DFT results

Q: What does r²SCAN shifted to the HSE06 gap+SOC give for Y2PoS2 in P-3m1?
A: The n(E ⊥ c) at 589 nm is 3.22 and the refractive index at 589 nm for light polarized along c is 3.08.

Task: estimate the r²SCAN shifted to the HSE06 gap result for Mg2Ti3O8 in P6_3mc.
Answer: n(E ⊥ c) at 589 nm 2.24 and refractive index at 589 nm for light polarized along c 1.98

Q: What does r²SCAN+rVV10 shifted to the HSE06 gap give for Ba3Zr2S7 in I4/mmm?
A: The n(E ⊥ c) at 589 nm is 3.09 and the refractive index at 589 nm for light polarized along c is 3.02.

Q: What does r²SCAN+U+rVV10 shifted to the HSE06 gap give for FeBAs2O6 in C2/c?
A: The refractive index at 589 nm normal to the bc plane is 1.91, the refractive index for 589 nm light polarised parallel to the b-axis is 2.05 and the refractive index at 589 nm for light polarized along c is 2.13.

Q: What does r²SCAN+rVV10 shifted to the HSE06 gap give for Cs3Y3USe8 in R-3m?
A: The n(E ⊥ c) at 589 nm is 2.30 and the refractive index at 589 nm for light polarized along c is 2.12.

Task: estimate the r²SCAN shifted to the HSE06 gap result for NaPtIO6 in P-31c.
Answer: n(E ⊥ c) at 589 nm 2.23 and refractive index at 589 nm for light polarized along c 1.92

Q: What does r²SCAN+rVV10 shifted to the HSE06 gap give for Ca3SbP in C2/m?
A: The refractive index for 589 nm light polarised parallel to the b-axis is 3.28, the RI at 589 nm (vibration direction 26° from a) is 3.37 and the n (λ = 589 nm, E at 10° to c) is 3.49.

Task: estimate the r²SCAN shifted to the HSE06 gap result for Na4CeTb3S8 in R-3m.
Answer: n(E ⊥ c) at 589 nm 2.16 and refractive index at 589 nm for light polarized along c 2.04

Task: estimate the r²SCAN shifted to the HSE06 gap result for Ag3(NO3)2(N3) in Cmc21.
Answer: RI at 589 nm (along a) 1.95, refractive index for 589 nm light polarised parallel to the b-axis 1.72 and refractive index at 589 nm for light polarized along c 2.36

Task: estimate the r²SCAN shifted to the HSE06 gap result for MnPt2O6 in P-31m.
Answer: n(E ⊥ c) at 589 nm 3.71 and refractive index at 589 nm for light polarized along c 3.17

Task: estimate the r²SCAN+rVV10 shifted to the HSE06 gap result for Fr2Li3Br5 in C2/m.
Answer: n (λ = 589 nm, E at 4° to c) 1.75, refractive index for 589 nm light polarised parallel to the b-axis 1.75 and refractive index nearly perpendicular to (100) at a wavelength of 589 nm 1.77

Task: estimate the r²SCAN shifted to the HSE06 gap result for TlRuF5 in C2/c.
Answer: refractive index for 589 nm light polarised parallel to the b-axis 1.86, refractive index nearly perpendicular to (100) at a wavelength of 589 nm 1.89 and n (λ = 589 nm, E at 3° to c) 2.04